Simulation summary

CoNiPd [C2/m, no. 12] by r2SCAN+rVV10 -> density of states within about 0.2 eV of the Fermi level 0.786 states/eV per atom, spin polarisation near the Fermi level -67.28 %, largest spin moment on one atom 2.129 μB
Al5NiRu4 [P4/mmm, no. 123], (101) surface plane, 11.7 Å slab by HSE06 -> density of states within about 0.2 eV of the Fermi level 0.293 states/eV per atom